{"compound": "C2NbSe4Ta3", "space_group": "Cm", "method": "r2SCAN+D3(BJ)", "average DOS within approximately ±0.4 eV of the Fermi level [states/eV per atom]": 0.207, "ω_max(Γ) of the simulation cell [1/cm]": 619.2, "alloy formation enthalpy from the R-3m parent compounds Nb2CSe2 and Ta2CSe2 [meV atom⁻¹]": -2.614}
{"compound": "Fe3Mo3Ge2", "space_group": "R32", "method": "LDA", "average DOS within approximately ±0.4 eV of the Fermi level [states/eV per atom]": 1.095, "spin polarisation of the electronic states near the Fermi level [%]": 0.51, "largest local magnetic moment (spin contribution) [μ_B]": 1.045}
{"compound": "Al4As7NSb4", "space_group": "R3m", "method": "r2SCAN+D4", "average DOS within approximately ±0.4 eV of the Fermi level [states/eV per atom]": 0.329}
{"compound": "Cr3Si8W", "space_group": "C222", "method": "PBEsol", "average DOS within approximately ±0.4 eV of the Fermi level [states/eV per atom]": 0.291, "polycrystalline shear modulus in the Voigt-Reuss-Hill approximation [GPa]": 139.4, "VRH-averaged elastic modulus E [GPa]": 343.7, "ω_max(Γ) of the simulation cell [1/cm]": 484.5, "Poisson's ratio from the Hill-averaged bulk and shear moduli": 0.233, "longitudinal sound velocity vl (polycrystalline) [km s⁻¹]": 7.867}
{"compound": "Co2HfV", "space_group": "P4/mmm", "method": "PBEsol", "average DOS within approximately ±0.4 eV of the Fermi level [states/eV per atom]": 1.070, "spin polarisation of the electronic states near the Fermi level [%]": 49.02, "ω_max(Γ) of the simulation cell [1/cm]": 238.2, "largest local magnetic moment (spin contribution) [μ_B]": 1.062, "alloy formation enthalpy from the Pm-3m parent compounds CoV and CoHf [meV atom⁻¹]": 77.59}
{"compound": "Ni3AgAu2In6", "space_group": "R-3", "method": "BEEF-vdW", "average DOS within approximately ±0.4 eV of the Fermi level [states/eV per atom]": 0.496, "alloy formation enthalpy from the P-3m1 parent compounds NiAuIn2 and NiAgIn2 [meV atom⁻¹]": 1.209}
{"compound": "Al3N2Sb", "space_group": "P3m1", "method": "vdW-DF3-opt2", "remark": "doubtful", "average DOS within approximately ±0.4 eV of the Fermi level [states/eV per atom]": 0.208}
{"compound": "β-AlCo", "method": "vdW-DF2", "average DOS within approximately ±0.4 eV of the Fermi level [states/eV per atom]": 0.564}
{"compound": "MoS5Se5Ti4", "space_group": "P3m1", "method": "HSE06", "average DOS within approximately ±0.4 eV of the Fermi level [states/eV per atom]": 0.221}
{"compound": "HfMo2Te8W", "space_group": "C2", "method": "LDA", "average DOS within approximately ±0.4 eV of the Fermi level [states/eV per atom]": 0.509}
{"compound": "O2Ru", "space_group": "Pnnm", "system": "on the lattice of RuN2", "method": "HSE06", "average DOS within approximately ±0.4 eV of the Fermi level [states/eV per atom]": 0.378, "ω_max(Γ) of the simulation cell [1/cm]": 846.9}
{"compound": "Mg2NbPb", "space_group": "C2/m", "method": "OFR2", "average DOS within approximately ±0.4 eV of the Fermi level [states/eV per atom]": 0.645}
{"compound": "Pd6In3Hf2Ga", "space_group": "Cmmm", "method": "SOGGA11", "average DOS within approximately ±0.4 eV of the Fermi level [states/eV per atom]": 0.365}
{"compound": "TaFeNiAl", "space_group": "I-4m2", "method": "MS-PBEl", "average DOS within approximately ±0.4 eV of the Fermi level [states/eV per atom]": 0.333, "spin polarisation of the electronic states near the Fermi level [%]": 39.68, "largest local magnetic moment (spin contribution) [μ_B]": 1.317}
{"compound": "Ag5PdSn2", "space_group": "I4/mmm", "method": "WC", "average DOS within approximately ±0.4 eV of the Fermi level [states/eV per atom]": 0.360}
{"compound": "Cu3SSe", "space_group": "R3", "method": "HSE06", "average DOS within approximately ±0.4 eV of the Fermi level [states/eV per atom]": 0.559, "ω_max(Γ) of the simulation cell [1/cm]": 254.3, "alloy formation enthalpy from the R32 parent compounds Cu3S2 and Cu3Se2 [meV atom⁻¹]": 5.934}